According to hybrid DFT (HSE06), Li2MgTeBr2 in Cmc21 has a computed energy band gap of 3.38 eV.
According to r2SCAN+rVV10, TlTeO2F in Cm has a volume per atom of 19.0 Å^3/atom.